DFT results

dissociation of [Cr(C4H4O6)(H2O)4]⁺ into [Cr(C4H3O6)(H2O)3], H2O and H⁺ in water, ligand, in any protonation state: L-tartrate
functional: ωB97M-V/SMD//B3LYP-D4 with 12 explicit outer waters
remark: this method missed its lab check; the method's mean absolute error on like measurements is 1.6 log units
acid dissociation constant (pKa) at 25 °C: 1.8
ΔrG° at 25 °C: 10.3 kJ/mol

aqueous acid–base equilibrium [Pb(C2H6O7P2)(H2O)3] ⇌ H⁺ + [Pb(C2H5O7P2)(H2O)3]⁻, ligand, in any protonation state: 1-hydroxyethane-1,1-diphosphonate
functional: r²SCAN-D4/SMD//B3LYP-D4 with no outer waters and a literature proton hydration energy
remark: the same calculation in ωB97M-V/SMD missed its lab check; the method's mean absolute error on like measurements is 4.0 log units
acid dissociation constant (pKa) at 25 °C: 6.9

dissociation of [Ga(CH3N5)2(OH)2(H2O)2]⁺ into [Ga(CH2N5)(CH3N5)(OH)2(H2O)], H2O and H⁺ in water, ligand, in any protonation state: 5-aminotetrazolate
functional: ωB97M-V/SMD//B3LYP-D4 with no outer waters and a literature proton hydration energy
remark: this method missed its lab check; the method's mean absolute error on like measurements is 4.1 log units
acid dissociation constant (pKa) at 25 °C: 0.6
ΔrG° at 25 °C: 3.3 kJ/mol

the aqueous equilibrium [Cr(H3SiO4)(H2O)5]²⁺ ⇌ [Cr(H3SiO4)(OH)(H2O)4]⁺ + H⁺, ligand, in any protonation state: silicate
functional: r²SCAN-D4/SMD//B3LYP-D4 with 12 explicit outer waters
remark: the same calculation in ωB97M-V/SMD missed its lab check; the method's mean absolute error on like measurements is 2.6 log units
acid dissociation constant (pKa) at 25 °C: -0.8

dissociation of [Sn(C2H4O2)(OH)(H2O)2]⁺ into [Sn(C2H3O2)(OH)(H2O)], H2O and H⁺ in water, ligand, in any protonation state: acetate
functional: LC-ωPBE-D3(BJ)/SMD//B3LYP-D4 with no outer waters and a literature proton hydration energy
remark: the same calculation in ωB97M-V/SMD missed its lab check; the method's mean absolute error on like measurements is 4.1 log units
acid dissociation constant (pKa) at 25 °C: 0.6

reaction [Au(C2O4)(H2O)2]⁺(aq) ⇌ [Au(C2O4)(OH)(H2O)](aq) + H⁺(aq), ligand, in any protonation state: oxalate
functional: r²SCAN-D4/SMD//B3LYP-D4 with no outer waters and a literature proton hydration energy
remark: the same calculation in ωB97M-V/SMD missed its lab check; the method's mean absolute error on like measurements is 4.0 log units
acid dissociation constant (pKa) at 25 °C: -8.0

aqueous acid–base equilibrium [Co(C6H5O7)(H2O)3] ⇌ H⁺ + [Co(C6H4O7)(H2O)3]⁻, ligand, in any protonation state: citrate
functional: ωB97M-V/SMD//B3LYP-D4 with no outer waters and a literature proton hydration energy
remark: this method missed its lab check; the method's mean absolute error on like measurements is 4.1 log units
acid dissociation constant (pKa) at 25 °C: 5.3
ΔrG° at 25 °C: 30.4 kJ/mol

[Y(H3SiO4)(H2O)7]2+ = [Y(H3SiO4)(OH)(H2O)6]+ + H+ (aqueous), ligand, in any protonation state: silicate
functional: PBE0-D3(BJ)/SMD//B3LYP-D4 with 12 explicit outer waters
remark: the same calculation in ωB97M-V/SMD missed its lab check; the method's mean absolute error on like measurements is 2.2 log units
acid dissociation constant (pKa) at 25 °C: 6.4

reaction [Ba(C4H5O6)(H2O)8]⁺ ⇌ [Ba(C4H4O6)(H2O)6] + 2 H2O + H⁺ in aqueous solution, ligand, in any protonation state: L-tartrate
functional: PBE0-D3(BJ)/SMD//B3LYP-D4 with 12 explicit outer waters
remark: the same calculation in ωB97M-V/SMD missed its lab check; the method's mean absolute error on like measurements is 2.2 log units
acid dissociation constant (pKa) at 25 °C: -1.5

ionization equilibrium Ag(C3H3O4)(H2O)3 ⇄ H⁺ + Ag(C3H2O4)(H2O)⁻ + 2 H2O in aqueous medium, ligand, in any protonation state: malonate
functional: PBE0-D3(BJ)/SMD//B3LYP-D4 with 12 explicit outer waters
remark: the same calculation in ωB97M-V/SMD missed its lab check; the method's mean absolute error on like measurements is 2.2 log units
acid dissociation constant (pKa) at 25 °C: 0.1

the aqueous equilibrium [CeCl2(H2O)6]²⁺ ⇌ [CeCl2(OH)(H2O)4]⁺ + H2O + H⁺
functional: ωB97M-V/SMD//B3LYP-D4 with 12 explicit outer waters
remark: this method missed its lab check; the method's mean absolute error on like measurements is 1.6 log units
acid dissociation constant (pKa) at 25 °C: 0.1
ΔrG° at 25 °C: 0.9 kJ/mol

aqueous acid–base equilibrium [Mg(C2H6O7P2)(H2O)4] ⇌ H⁺ + [Mg(C2H5O7P2)(H2O)4]⁻, ligand, in any protonation state: 1-hydroxyethane-1,1-diphosphonate
functional: ωB97M-V/SMD//B3LYP-D4 with 12 explicit outer waters
remark: this method missed its lab check; the method's mean absolute error on like measurements is 1.6 log units
acid dissociation constant (pKa) at 25 °C: 7.1
ΔrG° at 25 °C: 40.5 kJ/mol

uptake of one H2O molecule by [Ru(C3H2O4)(H2O)4](aq) yielding [Ru(C3H2O4)(OH)(H2O)4]⁻(aq) plus H⁺(aq), ligand, in any protonation state: malonate
functional: PBE0-D3(BJ)/SMD//B3LYP-D4 with no outer waters and a literature proton hydration energy
remark: the same calculation in ωB97M-V/SMD missed its lab check; the method's mean absolute error on like measurements is 4.1 log units
acid dissociation constant (pKa) at 25 °C: 17.6

dissociation equilibrium [Sc(C6H5O2)(H2O)6]²⁺ ⇄ H⁺ + [Sc(C6H4O2)(H2O)4]⁺ + 2 H2O in aqueous medium, ligand, in any protonation state: catecholate
functional: r²SCAN-D4/SMD//B3LYP-D4 with 12 explicit outer waters
remark: the same calculation in ωB97M-V/SMD missed its lab check; the method's mean absolute error on like measurements is 2.6 log units
acid dissociation constant (pKa) at 25 °C: -5.6

dissociation equilibrium [Zr(H3SiO4)(OH)(H2O)6]²⁺ ⇄ H⁺ + [Zr(H3SiO4)(OH)2(H2O)3]⁺ + 2 H2O in aqueous medium, ligand, in any protonation state: silicate
functional: PBE0-D3(BJ)/SMD//B3LYP-D4 with 12 explicit outer waters
remark: the same calculation in ωB97M-V/SMD missed its lab check; the method's mean absolute error on like measurements is 2.2 log units
acid dissociation constant (pKa) at 25 °C: -1.3

aqueous acid–base equilibrium [Au(CH2N5)(H2O)] ⇌ H⁺ + [Au(CH2N5)(OH)]⁻, ligand, in any protonation state: 5-aminotetrazolate
functional: ωB97M-V/C-PCM//B3LYP-D4 with no outer waters and a literature proton hydration energy
remark: the same calculation in ωB97M-V/SMD missed its lab check
acid dissociation constant (pKa) at 25 °C: 3.2